We ran r²SCAN on the (100) surface of BaPt2Al2 (P4/nmm) (4.4 Å film) and found that its D(E) averaged from about 0.2 eV below to about 0.2 eV above E_F is 0.371 states/eV per atom.

When a Cu2SiS2Se(010) slab (Imm2) (16.5 Å thick) is calculated with GGA-PBEsol, the CBM depth below vacuum is 4.23 eV.

We ran r²SCAN+rVV10+SOC on Ti5Sn3 (P63/mcm) and found that its D(E) averaged from about 0.4 eV below to about 0.4 eV above E_F is 0.821 states/eV per atom.

When I substituting for Te in HfPtSe2Te2 (P-3m1) (1 in 8) is calculated with vdW-DF-cx, the D(E) averaged from about 0.4 eV below to about 0.4 eV above E_F is 0.306 states/eV per atom.

When Co6SiGe2 (P-62m) is calculated with MS-PBEl, the D(E) averaged from about 0.4 eV below to about 0.4 eV above E_F is 0.763 states/eV per atom, the near-E_F spin polarization is -63.58 % and the maximum local spin moment is 1.319 μB.

When Al_Sn in SnGa5Ba5 (P-6m2) (substituted fraction x = 1/4) is calculated with r²SCAN, the D(E) averaged from about 0.4 eV below to about 0.4 eV above E_F is 0.423 states/eV per atom.

We ran MACE-MPA-0 (machine-learned potential) on Ba3GeO (I4/mcm) and found that its heat of formation is -1.33 eV per atom.

When CoSe2 (P-3m1) is calculated with rVV10, the D(E) averaged from about 0.2 eV below to about 0.2 eV above E_F is 0.735 states/eV per atom and the average v_F is 3.681 10⁵ m/s.

When the (010) surface of LaNiO3 (C2/c) (5.4 Å film) is calculated with GGA-PBEsol, the D(E) averaged from about 0.2 eV below to about 0.2 eV above E_F is 0.310 states/eV per atom, the near-E_F spin polarization is -26.04 % and the maximum local spin moment is 0.698 μB.

We ran BLYP on Ni3CoSi4 (Pmc21) and found that its D(E) averaged from about 0.4 eV below to about 0.4 eV above E_F is 0.284 states/eV per atom.

We ran GGA-PBEsol on Ta substituting for Sn in Ti3Sn (Pm-3m) (1 in 8) and found that its D(E) averaged from about 0.4 eV below to about 0.4 eV above E_F is 1.343 states/eV per atom.

When a neutral Pd vacancy in Pd2Au2AgCu2 (C2/m) (28-atom cell, from the pure elements) is calculated with MS0 (remark: doubtful: it includes the strain energy of another functional's geometry), the formation energy E_f is 1.17 eV.

We ran r²SCAN on v_Ag^{0} in Zn2AgPt3 (P4/mmm) (24-atom supercell, elemental reference states) and found that its formation energy E_f is 1.36 eV.

We ran r²SCAN+rVV10 on the (010) surface of Y2CrMnO6 (P21/c) (5.6 Å film) (remark: not the ground state) and found that its maximum local spin moment is 3.261 μB.

We ran optB88-vdW on N_i^{0} in Al2AgTe4 (P-42m) (simulation box of 28 atoms) and found that its D(E) averaged from about 0.4 eV below to about 0.4 eV above E_F is 0.376 states/eV per atom.

We ran r²SCAN+SOC on Ga3Ir2Ti3 (P-62m) and found that its D(E) averaged from about 0.4 eV below to about 0.4 eV above E_F is 0.419 states/eV per atom.

When a Zn4Ni2Y(001) slab (P42/mnm) (4.0 Å thick) is calculated with LDA, the calculated band-gap energy is 0.00 eV.

We ran r²SCAN on a neutral Li interstitial in Ge3Si3N8 (P3) (28-atom cell, from the pure elements) and found that its formation energy E_f is 1.13 eV.

When an In4AgZr5(101) slab (P4/mmm) (9.2 Å thick) is calculated with optB88-vdW, the work function is 3.57 eV.

When a CrLi2NaO4(100) slab (I-42m) (10.0 Å thick) is calculated with r²SCAN, the valence band maximum below the vacuum level is 4.79 eV.

We ran PET-MAD-S 1.6 (machine-learned potential) on the (100) surface of Mg2LaSnGe (I4mm) (8.8 Å film) and found that its surface formation energy is 1.13 J/m^2.

We ran r²SCAN+SOC on an Ag2CaS2(11-20) slab (P-3m1) (4.1 Å thick) and found that its CBM depth below vacuum is 3.31 eV.

We ran GGA-PBEsol on Nb_Zr^{0} (site 1 of 2) in Nb2Zr3N5 (C2/m) (simulation box of 30 atoms) and found that its D(E) averaged from about 0.4 eV below to about 0.4 eV above E_F is 0.351 states/eV per atom.

When a Pd3Hf(0001) slab (R-3m) (4.6 Å thick) is calculated with LDA (remark: doubtful: it includes the strain energy of another functional's geometry), the surface formation energy is 2.00 J/m^2.